Calculated properties

formula & space group & system & functional & frequency below which heat is carried in 100 nm grains (50%) [cm-1] & frequency below which heat is carried in 100 nm grains (90%) [cm-1] \\
\hline
Ba$_6$Mg$_7$H$_{26}$ & Immm & at 300 K & DFT (r2SCAN) & 54 & 285 \\
LiMoO$_2$ & R$\bar{3}$m & at 300 K & r2SCAN+U & 132 & 437 \\
CuCoFeF$_6$ & P4$_2$nm & at 300 K & r2SCAN+U & 85 & 213 \\
LaYTe$_3$ & Cmcm & at 600 K & r2SCAN+rVV10 & 60 & 141 \\
Li$_2$CuO$_2$ (lithium cuprate) & Immm & at 600 K & DFT (r2SCAN) & 142 & 330 \\
GdCuO3 & Pnma & at 600 K & DFT (r2SCAN) & 77 & 258 \\
MnInCr$_2$O$_6$ & P1 & at 300 K & r2SCAN+U & 96 & 279 \\
NaGaGe$_2$O$_6$ & C2/c & at 300 K & DFT (r2SCAN) & 78 & 247 \\
Y$_5$Mo$_2$O$_{12}$ & Pmn2$_1$ & at 300 K & r2SCAN+U & 77 & 240 \\
anatase hafnium oxide & - & at 600 K & DFT (r2SCAN) & 89 & 376 \\
YIn$_2$AlS$_6$ & C2/c & at 300 K & r2SCAN+rVV10 & 38 & 159 \\
Y$_2$ZnTiO$_6$ & R3 & at 600 K & DFT (r2SCAN) & 71 & 187 \\